1. unmodified aluminum (111), ordered monolayer of the alcohol C12H26O (R-OH → RO* + ½ H2, R = dodecyl), 4.84 molecules per nm², 1 per cell: BEEF-vdW on rev-vdW-DF2 geometries (remark: not checked against measurements) substrate work function before coating 4.32 eV
2. a shorted capacitor of polar (Pca21) Hf0.5Zr0.5O2 (001) on Ti-ended TiN(111) and under Pd(111), 8 cation planes thick, ordered alloy, rock-salt TiN and fcc Pd strained to fit the film, abrupt single-domain model, polarization counted from cubic fluorite, polarized toward the top interface: r²SCAN+rVV10 (remark: not checked against measurements; the top electrode is strained by up to 5.4%) out-of-plane polarization at the film center normalized to the bulk value 134 %